Formula  Space group  Case  Method  Density of states within about 0.4 eV of the Fermi energy [states/eV per atom]
BaPd6Si4 (barium palladium silicide)  P-6m2  neutral palladium-site vacancy (V_Pd) (11-fold site), calculated in a cell of 33 atoms  r²SCAN  0.391
W3As5Br  Cm  far pair  vdW-DF3-opt1  0.515